First-principles data

Compound & Space group & Functional & Result \\
\hline
Mo-Fe-Rh compound MoFeRh$_{14}$ & P4/mmm, tetragonal & r²SCAN & principal EFG component V$_{zz}$ at the Mo site -1.30 ×10²¹ V/m²; EFG asymmetry (Mo) 0.00; magnitude of e²qQ/h at the Mo site 0.693 MHz; max. NQR freq. (Mo) 0.208 MHz; principal EFG component V$_{zz}$ at the Fe site -0.66 ×10²¹ V/m²; EFG asymmetry (Fe) 0.00 \\
Y2RhAgAl4 & Amm2 & r²SCAN & principal EFG component V$_{zz}$ at the Rh site 3.58 ×10²¹ V/m²; EFG asymmetry (Rh) 0.39; principal EFG component V$_{zz}$ at the Ag site 5.69 ×10²¹ V/m²; EFG asymmetry (Ag) 0.32 \\
CsRaVSe4 & P21/m & r2SCAN+rVV10 & principal EFG component V$_{zz}$ at the Cs site -2.98 ×10²¹ V/m²; EFG asymmetry (Cs) 0.85; magnitude of e²qQ/h at the Cs site 0.247 MHz; max. NQR freq. (Cs) 0.049 MHz; principal EFG component V$_{zz}$ at the Ra site 13.3 ×10²¹ V/m²; EFG asymmetry (Ra) 0.79 \\
Co$_{2}$GeF$_{8}$ & P$\bar{1}$, triclinic & r2SCAN+U & principal EFG component V$_{zz}$ at the Co site 8.12 ×10²¹ V/m²; EFG asymmetry (Co) 0.72; magnitude of e²qQ/h at the Co site 82.4 MHz; max. NQR freq. (Co) 16.7 MHz; principal EFG component V$_{zz}$ at the Ge site 2.37 ×10²¹ V/m²; EFG asymmetry (Ge) 0.25 \\
NiPS & P2$_{1}$/c, monoclinic & r²SCAN & principal EFG component V$_{zz}$ at the Ni site -2.64 ×10²¹ V/m²; EFG asymmetry (Ni) 0.25; magnitude of e²qQ/h at the Ni site 10.3 MHz; max. NQR freq. (Ni) 5.22 MHz; principal EFG component V$_{zz}$ at the P site 5.96 ×10²¹ V/m²; EFG asymmetry (P) 0.79 \\
CuAl2AsSe2 & I-4m2 & r²SCAN & principal EFG component V$_{zz}$ at the Cu site -1.40 ×10²¹ V/m²; EFG asymmetry (Cu) 0.00; magnitude of e²qQ/h at the Cu site 7.43 MHz; max. NQR freq. (Cu) 3.71 MHz; principal EFG component V$_{zz}$ at the Al site -0.84 ×10²¹ V/m²; EFG asymmetry (Al) 0.42 \\
LaCeVN4 & Cmcm & r²SCAN & principal EFG component V$_{zz}$ at the La site -7.21 ×10²¹ V/m²; EFG asymmetry (La) 0.38; magnitude of e²qQ/h at the La site 35.9 MHz; max. NQR freq. (La) 7.58 MHz; principal EFG component V$_{zz}$ at the V site 6.55 ×10²¹ V/m²; EFG asymmetry (V) 0.04 \\
La-Sn compound La$_{4}$Sn & Imma, orthorhombic & r²SCAN & principal EFG component V$_{zz}$ at the Sn site -1.74 ×10²¹ V/m²; EFG asymmetry (Sn) 0.56 \\
V-W-Mo compound VW$_{3}$Mo$_{8}$ & Immm, orthorhombic & r²SCAN & principal EFG component V$_{zz}$ at the V site -0.45 ×10²¹ V/m²; EFG asymmetry (V) 0.11; magnitude of e²qQ/h at the V site 0.568 MHz; max. NQR freq. (V) 0.122 MHz \\
Mn$_{2}$Co$_{2}$GaGe (manganese cobalt gallium germanide) & Pmc2$_{1}$, orthorhombic & r²SCAN & principal EFG component V$_{zz}$ at the Ga site 6.89 ×10²¹ V/m²; EFG asymmetry (Ga) 0.22; magnitude of e²qQ/h at the Ga site 28.5 MHz; max. NQR freq. (Ga) 14.4 MHz; principal EFG component V$_{zz}$ at the Ge site 8.69 ×10²¹ V/m²; EFG asymmetry (Ge) 0.32 \\
Sr-Mg-Al compound SrMg$_{9}$Al$_{3}$ & C2/m, monoclinic & r²SCAN & principal EFG component V$_{zz}$ at the Sr site -1.67 ×10²¹ V/m²; EFG asymmetry (Sr) 0.16; magnitude of e²qQ/h at the Sr site 12.3 MHz; max. NQR freq. (Sr) 2.05 MHz \\
Mn$_{2}$NiAuN (manganese nickel gold nitride) & P4/mmm, tetragonal & r²SCAN & principal EFG component V$_{zz}$ at the Mn site -6.68 ×10²¹ V/m²; EFG asymmetry (Mn) 0.19; magnitude of e²qQ/h at the Mn site 53.3 MHz; max. NQR freq. (Mn) 15.9 MHz; principal EFG component V$_{zz}$ at the Ni site 1.39 ×10²¹ V/m²; EFG asymmetry (Ni) 0.00 \\